Simulation summary

rev-vdW-DF2 gives the reaction Zr(CH3CH(CH2)CH3)F3* → Zr(CH3C(CH2)CH3)F3* + H* on Al-terminated D023-ZrAl3(110) (remark: this method missed its lab check; the barrier may be too low, as DFT didn't follow the whole path) a forward barrier Ea,fwd, referenced to the adsorbed reactant of 0.39 eV.
RPBE//rev-vdW-DF2 gives the dissociative step Si₂Cl₆* → 2 SiCl₃* on the Si-terminated TaSi₂(101̄2) slab precovered to 5.2 I nm⁻² (supercell area of 1.53 nm²) (remark: only an estimate, as no saddle converged; the reactant is unbound in this method, so this means little) a forward barrier Ea,fwd, referenced to the adsorbed reactant of 2.18 eV.
r²SCAN+rVV10//rev-vdW-DF2 predicts that AlI₃(a) → AlI₂(a) + I(a) on Al-terminated Al₃Ti(110) predosed to a coverage of 17.9 Ti atoms/nm² (supercell area of 1.4 nm²) (remark: the same calculation in rev-vdW-DF2 missed its lab check on clean surfaces' barriers; the surface itself rearranges; the program warned about an electronic state; an adsorbate has partly split; it may split as it lands; the saddle is mainly another motion than the bond's breaking; further bonds break past the saddle) has a forward barrier Ea,fwd, referenced to the adsorbed reactant of 0.07 eV.
rev-vdW-DF2 gives the reaction H2* → 2 H* on Al-terminated Al3Ta(110) precovered with 8.6 CH3 per nm² (supercell area of 1.4 nm²) (remark: this method missed its lab check on clean surfaces' barriers; the layer has a lower arrangement that the search missed; the saddle is mainly another motion than the bond's breaking) a forward barrier Ea,fwd, referenced to the adsorbed reactant of 0.69 eV and an ETS − E(gas-phase reactant) of 0.63 eV.